Calculated properties

[HSE06] zinc-blende gallium arsenide (F-43m, no. 216), substitutional palladium on the gallium site, charge -1 (remark: rough, as its electronic state depends on the k-points; rough, as an atom is too loosely held to be harmonic; the force constants are rough): spring constant along the Pd–As axis for each of the 4 nearest As atoms = 5.8 eV/Å²